First-principles data

## SnSSe, sheet
HSE06@PBE results
computed band gap: 1.6 eV

## monoclinic SnSiS2Se2 (space group Pm), sheet, 1L
PBE+D3(BJ) results
remark: doubtful
electron affinity: 5.5 eV

## tetragonal Ti2WMoAl12 (space group I4/mmm), neutral Mo_Ti, supercell of 32 atoms
revPBE results
density of states within about 0.4 eV of the Fermi level: 0.328 states/eV per atom

## tetragonal NbSiAs (100) (space group P4/nmm), 8.8-Å-thick slab
r2SCAN results
remark: doubtful: it includes the strain energy of another functional's geometry
surface energy: 2.0 J/m²

## triclinic Cd6Zn4S6Te3Se (space group P1)
PET-OMAD-S (machine-learned potential) results
shear modulus (Hill average): 20.78 GPa
Young's modulus (Hill average): 55.51 GPa
highest zone-centre vibration of the computed cell: 303.3 cm⁻¹
energy of mixing from Cd3Zn2S3Se2 and Cd3Zn2S3Te2 in the Cm structure: 0.702 meV/atom
Poisson's ratio (Hill average): 0.336
longitudinal speed of sound in a polycrystal: 3.996 km/s

## tetragonal Hf2GaSb3 (space group P-4m2), W_Hf, dopant: W, 25%
r2SCAN results
lattice constant a: 3.881 Å
lattice constant c: 8.494 Å
mean distance from the doped site to its 9 nearest neighbours: 2.916 Å
change in volume per atom: -3.322 %

## Si3C (space group P-4m2)
PBE results
lattice constant a: 3.440 Å
lattice constant c: 5.027 Å

## monoclinic RuNiSi2 (001) (space group P21), 9.1-Å-thick slab
PBEsol results
surface energy: 2.2 J/m²

## rhombohedral Al4As3Sb (space group R3m), Te_As (site 2 of 3), sublattice concentration 1/12
LDA results
remark: doubtful: it includes the strain energy of another functional's geometry
substitution energy: 1.0 eV

## cubic disilicon carbide (001) (space group Fd-3m), 8.1-Å-thick slab
PBE results
remark: doubtful
density of states within about 0.2 eV of the Fermi level: 0.335 states/eV per atom

## monoclinic ZrTi3O8 (space group Pm), neutral Vac_O (site 2 of 8), supercell of 24 atoms
r2SCAN+rVV10 results
computed widest gap near the Fermi level: 2.679 eV
computed gap between filled and empty levels: 0.545 eV

## orthorhombic ZrTa2C3 (space group Pmmm), neutral C_i, supercell of 24 atoms
PBE results
density of states within about 0.4 eV of the Fermi level: 0.280 states/eV per atom

## cubic MgZnAl4O8 (space group F-43m), N_O (next to 3 Al and 1 Mg), dopant: N, 3.12%
HSE06@PBE results
computed widest gap near the Fermi level: 3.429 eV
computed gap between filled and empty levels: 2.196 eV
net spin moment of the cell: 1 μB
largest spin moment on one atom: 0.240 μB

## orthorhombic lead selenide (space group Cmcm), sheet, 1L
rev-vdW-DF2 results
mean distance to the nearest neighbour: 2.818 Å
height between the outermost atoms: 2.845 Å
lattice constant a: 4.376 Å

## tetragonal PbBi (space group P4/mmm)
PET-OMat-S (machine-learned potential) results
volume: 32 Å³ per atom

## cubic Sn4AsP3 (space group Pm-3m)
SevenNet-0 (machine-learned potential) results
shear modulus (Hill average): 36.45 GPa
Young's modulus (Hill average): 92.11 GPa
highest zone-centre vibration of the computed cell: 162.9 cm⁻¹
energy of mixing from SnP and SnAs in the Fm-3m structure: 17.60 meV/atom
Poisson's ratio (Hill average): 0.264
longitudinal speed of sound in a polycrystal: 4.364 km/s